DFT results

1. rubidium sodium silver oxide (RbNa2AgO2) (space group No. 139): GGA-PBEsol (remark: doubtful) directionally averaged hole effective mass (harmonic mean) 2.146 m_e
2. ilmenite-type ZnGeO3 (space group R-3): revTPSS me* 0.23 m_e
3. Al3B3N3SbP2 (space group P31m), +1.5% biaxial strain in the (0001) plane, other dimensions held: HSE06 calculated lowest direct bandgap 1.229 eV, 50th-percentile optical transition energy 6.670 eV, elastic strain energy 7.110 meV atom⁻¹, mean in-plane normal stress in the tension-positive convention 6.091 GPa
4. Nb3VRh4 intermetallic (space group No. 139): GGA-PBEsol lattice constant a 5.591 angstrom, unit cell dimension c 7.587 angstrom, ρ 10.38 g/cm³, avg. NN distance rNN 2.739 angstrom
5. RhIrNi2Al4 intermetallic (space group No. 25): MACE-MPA-0 (machine-learned potential) shear modulus (VRH average) 78.51 GPa, aggregate Young's modulus Y (VRH) 207.6 GPa, Voigt-Reuss-Hill Poisson ratio ν_VRH 0.322, vL (polycrystal) 5.979 km/s, shear sound speed (polycrystalline) 3.062 km/s, Debye temperature from elastic constants 435.4 K
6. magnesium tin arsenide (MgSn2As2) (space group No. 36), -1% strain applied along the [100] axis: GGA-PBEsol volume 23.9 Å³/atom
7. dysprosium palladium germanide (DyPd5Ge2) (space group No. 71): PET-OMat-S (machine-learned potential) volume 17.4 Å³/atom
8. sulfur (S) (space group No. 154), +1.5% strain applied along the [0001] axis: GLLB-SC calculated VBM–CBM gap 3.49 eV; vs experiment: unstrained S (Fddd): band gap = 2.6 eV (300 K)
9. MnFe2Sn3 (space group Cmmm): PET-OMat-S (machine-learned potential) shear modulus (VRH average) 53.87 GPa, aggregate Young's modulus Y (VRH) 131.4 GPa, Voigt-Reuss-Hill Poisson ratio ν_VRH 0.220, vL (polycrystal) 4.368 km/s, shear sound speed (polycrystalline) 2.618 km/s, Debye temperature from elastic constants 326.6 K
10. manganese aluminum titanium oxide (MnAl2TiO6) (space group No. 146), +0.5% biaxial strain parallel to (0001): r2SCAN+rVV10 (remark: not the ground state) maximum local spin moment 4.216 μ_B, elastic strain energy 0.735 meV atom⁻¹, mean in-plane normal stress in the tension-positive convention 2.485 GPa
11. MgCdRh8Zn4Sn2 (space group No. 139): WC average DOS within approximately ±0.4 eV of the Fermi level 0.374 states/eV per atom
12. HfZrIr2Co2Pb2 (space group No. 115): GGA-PBEsol shear sound speed (polycrystalline) 1.713 km/s, Debye temperature from elastic constants 225.6 K
13. In2Si2O7 (space group Fd-3m), +2% biaxial strain in the (001) plane: GAM calculated VBM–CBM gap 1.68 eV
14. Zr5NiZn4 intermetallic (space group No. 123), -0.8% biaxial strain parallel to (001): GGA-PBEsol volume 17.3 Å³/atom
15. Cs5AuO2Se (space group No. 123): WC (remark: doubtful: it includes the strain energy of another functional's geometry) ΔEf -1.04 eV atom⁻¹
16. uranium diantimonide (USb2) (space group No. 62): LDA (remark: doubtful: differences from other cells or methods may come from unequal k-meshes, smearings or other settings) DOS spin polarization near EF 81.22 %
17. PdNiSn4 intermetallic (space group No. 123), +0.75% strain applied along the [001] axis: BLYP volume 24.2 Å³/atom
18. strontium metatantalate (SrTa2O6) (space group No. 12), +1.5% biaxial strain parallel to (100): GLLB-SC calculated lowest direct bandgap 6.721 eV; vs experiment: unstrained SrTa2O6 (orthorhombic, Pnma): band gap = 4.4 eV
19. cobalt niobium germanide (Co2Nb3Ge4) (space group No. 12), cell parameters taken from Co2Hf3Ge4: HSE06 average DOS within approximately ±0.2 eV of the Fermi level 0.404 states/eV per atom, DOS spin polarization near EF 10.28 %, maximum local spin moment 1.306 μ_B
20. hexabromodisilane (SiBr3) (space group No. 148), cell parameters taken from SiI3: DD-r2SCANH calculated VBM–CBM gap 7.48 eV
21. CsCl-type nickel oxide: LDA (remark: not the ground state) magnetic moment per atom 0.96 Bohr magnetons per atom
22. Mo4S6TeSe (space group No. 6): GFN1-xTB (tight binding) (remark: doubtful: it relaxed to a cell whose proportions differ from the given one's by over 8%) calculated VBM–CBM gap 0.69 eV
23. Ta4Ir5Bi5 intermetallic (space group No. 82): GGA-PBEsol volume 21.9 Å³/atom
24. AuS2I (space group No. 20): r2SCAN+D3(BJ) me* 0.44 m_e